At the SevenNet-l3i5 (machine-learned potential) level, ZnCu3O4 (Pm-3m) (remark: doubtful: the cell and its end members may not have kept one structure) shows a mixing energy relative to ZnO and CuO in the Fm-3m structure of -1.800 meV atom⁻¹.